Task: estimate the DFT-r2SCAN result for Sr₃Pd₃Zn₂ (Cmcm, No. 63).
Answer: imaginary part of the interband dielectric function at 3 eV 7.9 and imaginary part of the interband dielectric function at 5 eV 3.3

Q: What does DFT-r2SCAN give for Hf₄In₅Al (P4/m, No. 83)?
A: The imaginary part of the interband dielectric function at 0.5 eV is 58, the imaginary part of the interband dielectric function at 0.75 eV is 34, the imaginary part of the interband dielectric function at 1 eV is 28, the imaginary part of the interband dielectric function at 1.25 eV is 25, the imaginary part of the interband dielectric function at 1.5 eV is 23 and the imaginary part of the interband dielectric function at 2 eV is 21.

Task: estimate the DFT-r2SCAN result for YMg₂Cu₂ (P2₁/m, No. 11).
Answer: imaginary part of the interband dielectric function at 3 eV 8.3 and imaginary part of the interband dielectric function at 5 eV 5.2

Q: What does DFT-r2SCAN give for MgScSe₂ (R3̄m, No. 166)?
A: The imaginary part of the interband dielectric function at 3 eV is 1.3 and the imaginary part of the interband dielectric function at 5 eV is 8.9.

Task: estimate the DFT-r2SCAN result for YPt₂Ge₂ (C2/m, No. 12).
Answer: imaginary part of the interband dielectric function at 0.5 eV 25, imaginary part of the interband dielectric function at 0.75 eV 23, imaginary part of the interband dielectric function at 1 eV 26, imaginary part of the interband dielectric function at 1.25 eV 21, imaginary part of the interband dielectric function at 1.5 eV 17 and imaginary part of the interband dielectric function at 2 eV 15

Task: estimate the DFT-r2SCAN result for Ta₄Cu₃ (P6/mmm, No. 191).
Answer: imaginary part of the interband dielectric function at 0.5 eV 133, imaginary part of the interband dielectric function at 0.75 eV 89, imaginary part of the interband dielectric function at 1 eV 55, imaginary part of the interband dielectric function at 1.25 eV 31, imaginary part of the interband dielectric function at 1.5 eV 24 and imaginary part of the interband dielectric function at 2 eV 17

Q: What does DFT-r2SCAN give for Ti5Zn (P-62m)?
A: The imaginary part of the interband dielectric function at 3 eV is 16 and the imaginary part of the interband dielectric function at 5 eV is 5.5.

Q: What does DFT-r2SCAN give for HfRh₄In₃ (I4/mmm, No. 139)?
A: The imaginary part of the interband dielectric function at 0.5 eV is 24, the imaginary part of the interband dielectric function at 0.75 eV is 17, the imaginary part of the interband dielectric function at 1 eV is 22, the imaginary part of the interband dielectric function at 1.25 eV is 22, the imaginary part of the interband dielectric function at 1.5 eV is 17 and the imaginary part of the interband dielectric function at 2 eV is 22.